reaction Cu(iPr-amd)* + H* → Cu* + HiPr-amd* on Al/Cu-terminated θ-CuAl2(101), HiPr-amd: N,N'-diisopropylacetamidine, iPr-amd: N,N'-diisopropylacetamidinate; optB88-vdW//rev-vdW-DF2 (remark: this method puts whole depositions too far uphill); reaction energy at infinite separation of the adsorbed species 0.41 eV
migration of B atoms through the bulk ruthenium lattice; RPBE (remark: the same calculation in r2SCAN missed its lab check); diffusion activation energy Q, including any defect formation 1.67 eV